formula & space group & system & functional & remark & result \\
\hline
Y5P4S & I4/m, no. 87 & - & r2SCAN & - & plasma frequency ω_p 3.6 eV; Fermi-surface rms of the electron group velocity 0.80 ×10⁶ m/s; N_↑(E_F) + N_↓(E_F) 0.18 per eV per atom; EPC constant λ 0.16; electron–phonon transport coupling constant λ_tr 0.20; phonon energy ħω where cumulative λ_tr(ω) reaches λ_tr/2 29 meV \\
Cs2La2CeS6 (cesium lanthanum cerium sulfide) & C2/m, no. 12 & at T = 600 K & r²SCAN+rVV10 & - & v_median of heat carriers along the axis of largest κ 1.6 km/s; median τ of heat-carrying phonons along the κ_max direction 2.9 ps \\
K2VO6P & P21/c, no. 14 & - & HSE06 & - & electronic part of the relative permittivity (ε_el) 2.44; optical index n 1.56; Δn 0.046; normal-incidence reflectivity from ε_∞ 0.048; high-frequency polarizability α_∞ 12.5 Å³ per formula unit \\
Nb3B4 & Immm & - & r2SCAN & - & elastic compliance constant s11 at T = 0 K 2.03 1/TPa; elastic compliance constant s22 at T = 0 K 2.48 1/TPa; elastic compliance constant s33 at T = 0 K 2.06 1/TPa; elastic compliance constant s12 at T = 0 K -0.58 1/TPa; elastic compliance constant s13 at T = 0 K -0.29 1/TPa; elastic compliance constant s23 at T = 0 K -0.59 1/TPa \\
Ca2Pd2Ge & Fdd2 & electrons & r²SCAN with spin–orbit coupling & The undoped crystal's own electrons and holes change the coefficient by 10 μV/K or more up to 10²¹ per cm³ at 300 K, up to 10²¹ at 600 K and up to 10²¹ at 900 K, and the second set's often at heavier doping and lower temperature too. Those values hang on the overlap, and on giving electrons and holes the same relaxation time. HSE06 gives these bands no gap & thermopower S with 1e+18 carriers/cm³ at 600 K -9 μV K⁻¹; thermopower S with 1e+19 carriers/cm³ at 600 K -10 μV K⁻¹; thermopower S with 1e+20 carriers/cm³ at 600 K -13 μV K⁻¹; thermopower S with 1e+21 carriers/cm³ at 600 K -33 μV K⁻¹ \\
SrV3O7 (strontium vanadium oxide) & Pnma, no. 62 & at T = 600 K & r²SCAN+U & - & phononic part of the thermal conductivity 1.9 W/(m·K); phonon thermal conductivity of the isotopically pure crystal 1.9 W/(m·K); lattice thermal conductivity at a grain size of 100 nm 1.8 W/(m·K); lattice heat diffusivity 0.69 mm²/s; isochoric volumetric heat capacity 2.74 MJ/(m³ K); anharmonic phonon line width in % of frequency (heat-capacity-weighted average) 4.4 \\
FeVP2O8F2 & P-1, no. 2 & at T = 600 K & r²SCAN+U & - & frequency ω at which the normalized cumulative κ_L reaches 50% 80 1/cm; frequency ω at which the normalized cumulative κ_L reaches 90% 409 1/cm \\
CaLaBiTe (calcium lanthanum bismuth telluride) & R3m, no. 160 & - & HSE06 with spin–orbit coupling & - & a-axis electrical conductivity per relaxation time σ/τ of the undoped material at 300 K 0.11 ×10¹⁸ per Ω m s; a-axis electrical conductivity per relaxation time σ/τ of the undoped material at 600 K 1.1 ×10¹⁸ per Ω m s; a-axis electrical conductivity per relaxation time σ/τ of the undoped material at 900 K 3.2 ×10¹⁸ per Ω m s; intrinsic σ/τ along c at 300 K 0.099 ×10¹⁸ per Ω m s; intrinsic σ/τ along c at 600 K 1.1 ×10¹⁸ per Ω m s; intrinsic σ/τ along c at 900 K 3.2 ×10¹⁸ per Ω m s \\
Fe-Co-Al compound Fe3Co4Al & P4/mmm, no. 123 & - & r2SCAN & - & compressive thermal stress along a per unit temperature rise in a fixed cell at 300 K 5.0 MPa/K; thermal pressure slope ∂P_th/∂T along b at 300 K 5.0 MPa/K; thermal pressure slope ∂P_th/∂T along c at 300 K 5.0 MPa/K \\
Al5Sb3Te3 & Pmm2, no. 25 & - & r²SCAN+rVV10 and r²SCAN & signs depend on the cell's orientation & piezoelectric strain coefficient d15 -3.2 pC/N; piezoelectric strain coefficient d24 -4.2 pC/N; piezoelectric strain coefficient d31 -0.9 pC/N; piezoelectric strain coefficient d32 -0.3 pC/N; piezoelectric strain coefficient d33 -0.3 pC/N \\
NaNbS2 (sodium niobium sulfide) & P63/mmc, no. 194 & - & r2SCAN & - & calculated E_g 0.79 eV \\
Pd3Te2 (palladium telluride) & R32, no. 155 & - & r2SCAN & - & relative increase in electrical resistivity with temperature at 300 K 0.35 % per K; resistivity ρ at T = 77 K 3.3 μΩ-cm; 8 nm wire resistivity at 300 K along the best of three axes 36 μΩ-cm; current-weighted electron mean free path at 300 K 13 nm; Drude relaxation time at 300 K 19 fs; electronic thermal conductivity from the Wiedemann–Franz law at 300 K 40 W/(m·K) \\